- reaction MoO2(acac)2* → MoO2(CH3C(O)CHC(CH2)O)(acac)* + H* on Mo(321) precovered with 1.2 acac per nm², 1.67 nm² cell, acac: acetylacetonate: harmonic transition-state theory on RPBE//rev-vdW-DF2 (remark: may be too fast, as any rise to the separated fragments isn't counted) log10 k_f(200 °C) in s⁻¹ 11.7, log10 k_f(300 °C) in s⁻¹ 11.9, log10 k_f(400 °C) in s⁻¹ 12.1, common logarithm of the reaction probability per surface collision from the gas phase at 300 °C, layer blocking not included 0.0
- the reaction CHCHCHCHCHCH* + O* → CHCHCHCCHCH* + OH* on Rh(100): harmonic transition-state theory on optB88-vdW//rev-vdW-DF2 (remark: the same calculation in rev-vdW-DF2 missed its lab check on barriers) lg(k_f/s⁻¹) at 200 °C, site-normalised, unit coverages -3.8, lg(k_f/s⁻¹) at 300 °C, site-normalised, unit coverages -0.9, lg(k_f/s⁻¹) at 400 °C, site-normalised, unit coverages 1.1, log10 of the reverse rate coefficient in s⁻¹ per surface site at 300 °C, for unit coverages of the reacting species -1.3
- step Ru(acac)* → Ru(CH3C(O)CHC(CH2)O)* + H* on a Ru(10-11) slab, acac: acetylacetonate: harmonic transition-state theory on optB88-vdW//rev-vdW-DF2 (remark: the same calculation in rev-vdW-DF2 missed its lab check on barriers; close to its periodic image, so may depend on the cell's size) log10 k_f(200 °C) in s⁻¹ 10.5, log10 k_f(300 °C) in s⁻¹ 10.9, log10 k_f(400 °C) in s⁻¹ 11.2
- cyclo[C(CH)CCCHCH(O)]_ads → cyclo[C(CH)CCCCH(O)]_ads + H_ads at the iridium (100) surface: harmonic transition-state theory on optB88-vdW//rev-vdW-DF2 (remark: the same calculation in rev-vdW-DF2 missed its lab check on barriers) log10 k_f(200 °C) in s⁻¹ 3.3, log10 k_f(300 °C) in s⁻¹ 5.0, log10 k_f(400 °C) in s⁻¹ 6.2, log10 of the reverse rate coefficient in s⁻¹ per surface site at 300 °C, for unit coverages of the reacting species 8.1